{"compound": "La₃O₄At", "space_group": "P4/mmm, #123", "method": "hybrid DFT (HSE06)", "theoretical lowest direct bandgap [eV]": 3.966}
{"compound": "MgZn₅S₆", "space_group": "P3m1, #156", "method": "hybrid DFT (HSE06)", "theoretical lowest direct bandgap [eV]": 3.449}
{"compound": "Zn₂SSe", "space_group": "I-42d, #122", "system": "biaxially strained by -1% in the (110) plane", "method": "DFT (PBEsol)", "theoretical lowest direct bandgap [eV]": 1.649}
{"compound": "PbCdBr2I2", "space_group": "C2/m", "system": "+1.12% shear strain between [010] and [001]", "method": "evGW0@r2SCAN", "theoretical lowest direct bandgap [eV]": 4.187}
{"compound": "GeSi₄", "space_group": "Imma, #74", "method": "HSE12", "theoretical lowest direct bandgap [eV]": 1.270}
{"compound": "Sr₂Ta₂O₇ (strontium pyrotantalate)", "space_group": "Cmcm, #63", "system": "at 20 GPa", "method": "r2SCAN+SOC", "theoretical lowest direct bandgap [eV]": 3.100, "lab value": "Sr2Ta2O7 (Cmcm) at ambient pressure: band gap 4.6 eV (powder)"}
{"compound": "AuCu2VSe4", "space_group": "P-42m", "method": "r2SCANh", "theoretical lowest direct bandgap [eV]": 1.712}
{"compound": "SnBr4", "space_group": "P-43m", "method": "HSE06+D3", "theoretical lowest direct bandgap [eV]": 3.718}
{"compound": "Al₄N₃P", "space_group": "Pm, #6", "system": "under biaxial strain of +3% in the (001) plane, other dimensions fixed", "method": "DFT-LDA", "theoretical lowest direct bandgap [eV]": 0.588}
{"compound": "Hg₅ZnS₅Te", "space_group": "Cm, #8", "system": "constrained to the Pb₅ZnS₅Te lattice", "method": "DFT (r2SCAN)", "theoretical lowest direct bandgap [eV]": 0.227}
{"compound": "PbB2SiO6", "space_group": "R-3", "method": "DFT (r2SCAN)", "theoretical lowest direct bandgap [eV]": 5.239}
{"compound": "Pb2Cd2S3Te", "space_group": "Cm", "system": "+1.6% uniaxial strain along [010]", "method": "PBE0", "theoretical lowest direct bandgap [eV]": 2.349}